DFT results

DFT (PBEsol) gives FeCo2Ni3 in C2/m a unit cell dimension a of 4.246 Å, a lattice constant b of 7.358 Å, a lattice constant c of 4.276 Å, a density of 9.216 g/cm³, a mean nearest-neighbor separation of 2.443 Å and a lattice angle β of the conventional cell of 109.3 degrees.

r2SCAN meta-GGA gives Pd4Ni2Ge3 in Amm2 a unit cell dimension a of 3.555 Å, a lattice constant b of 10.90 Å and a lattice constant c of 6.498 Å.

DFT (PBEsol) gives Si2CGe in R3m a unit cell dimension a of 3.345 Å and a lattice constant c of 18.15 Å.

DFT (PBEsol) predicts that B substituting for Si in Mg2GeSiN4 in P21 (1 in 4) has a unit cell dimension a of 5.352 Å, a lattice constant b of 5.024 Å, a lattice constant c of 6.527 Å, a mean dopant–neighbour distance over the 4 closest atoms of 1.608 Å and a lattice volume change on a per-atom basis of -1.997 %.

DFT (PBEsol) gives Na2GeTeO6 in R3 a unit cell dimension a of 5.135 Å, a lattice constant c of 16.00 Å, a density of 4.666 g/cm³, a mean nearest-neighbor separation of 1.995 Å and an average nearest-neighbor distance around Na (CN = 6) of 2.410 Å.

DFT (PBEsol) gives ordered Zr0.5Ti0.5Si2 in F222 a unit cell dimension a of 4.925 Å, a lattice constant b of 8.423 Å and a lattice constant c of 8.731 Å.

DFT (PBEsol) predicts that the Sc_Al defect (site 3 of 3) in ordered Al0.5Ga0.5N in P3m1 (1/12 substitution) has a unit cell dimension a of 3.164 Å, a lattice constant c of 15.32 Å, a mean dopant–neighbour distance over the 4 closest atoms of 2.037 Å and a lattice volume change on a per-atom basis of 1.343 %.

r2SCAN meta-GGA predicts that Al substituting for Sn in SrSnO3 in R-3 (1 in 6) has a unit cell dimension a of 5.576 Å, a lattice constant c of 16.10 Å, a mean dopant–neighbour distance over the 6 closest atoms of 1.965 Å and a lattice volume change on a per-atom basis of -2.360 %.

DFT (PBEsol) predicts that LaBr2Cl in Pm has a unit cell dimension a of 7.637 Å, a lattice constant b of 4.401 Å, a lattice constant c of 7.799 Å, a density of 4.837 g/cm³, a mean nearest-neighbor separation of 2.994 Å and a lattice angle β of the conventional cell of 118.9 degrees.

rVV10 gives the Cd_Sb defect (next to 6 Se) in GeSb2Se2Te2 in R3m (1/8 substitution) a unit cell dimension a of 4.197 Å, a lattice constant c of 40.72 Å, a mean dopant–neighbour distance over the 6 closest atoms of 2.913 Å and a lattice volume change on a per-atom basis of -1.254 %.

DFT (PBE) predicts that ordered In0.4Ga0.2Al0.4As in R3m has a unit cell dimension a of 4.182 Å, a lattice constant c of 51.34 Å, a density of 4.662 g/cm³, a mean nearest-neighbor separation of 2.529 Å and a minimum nearest-neighbour distance of 2.472 Å.

DFT (PBE) predicts that ordered Ga0.5Al0.5P in Pmc21 has a unit cell dimension a of 3.886 Å, a lattice constant b of 6.722 Å, a lattice constant c of 6.389 Å, a density of 3.157 g/cm³, a mean nearest-neighbor separation of 2.379 Å and a minimum nearest-neighbour distance of 2.377 Å.

r2SCAN meta-GGA predicts that HfZrN2 in P-6m2 has a unit cell dimension a of 3.160 Å and a lattice constant c of 21.81 Å.

DFT (PBEsol) predicts that ordered ZnS0.5Se0.5 in P3m1 has a unit cell dimension a of 3.881 Å and a lattice constant c of 19.07 Å.

DFT (PBEsol) gives the Au_Hg defect (next to 3 Se and 1 Te) in ordered HgSe0.5Te0.5 in P3m1 (1/18 substitution) a unit cell dimension a of 4.447 Å, a lattice constant c of 7.344 Å, a mean dopant–neighbour distance over the 4 closest atoms of 2.612 Å and a lattice volume change on a per-atom basis of -1.193 %.

PBE+D3(BJ) predicts that NbSSe in P-6m2 has a unit cell dimension a of 3.360 Å and a lattice constant c of 12.22 Å.